formula	system	theory	remark	transition level above valence band of orthorhombic Hf0.5Zr0.5O2 (+2/+1) [eV]	transition level below conduction band of orthorhombic Hf0.5Zr0.5O2 (+2/+1) [eV]	transition level above valence band of amorphous Al2O3 (+2/+1) [eV]	transition level below conduction band of amorphous Al2O3 (+2/+1) [eV]
O-vacancy defect near the Hf₀.₅Zr₀.₅O₂(100) (orthorhombic)/Al₂O₃ (amorphous) interface	interface 1, 5.9 Å deep in orthorhombic Hf₀.₅Zr₀.₅O₂, 1 bonds to Hf and 2 to Zr	DFT-HSE06	one site in one model; a metastable level; the defect moves or rebonds away from this site; this method missed its lab check	4.85	0.71	4.64	0.80